Task: estimate the HSE06 ΔSCF on r²SCAN+rVV10 geometries result for a Xe atom (no bond to the surface) of reacted XeF2 (split into Xe (with no bond to the surface) and 2 × F (on Hf)) on amorphous HfO$_2$ with a surface fluorine density of 6.7 nm⁻² (coverage 0.84 per nm²) (remark: its lab check passed, but had no case like this; one small patch, and a learned potential made the glass; the surface is metastable, as it has a lower form; other products may be lower).
Answer: Xe 3d5/2 BE (vs. E$_{vac}$ of the adsorbate-free surface, one-point calibration to experiment) 675.14 eV